Q: What does r²SCAN+U give for SrV$_3$O$_9$ (strontium vanadium oxide) [C222$_1$]?
A: The bulk modulus is 29 GPa.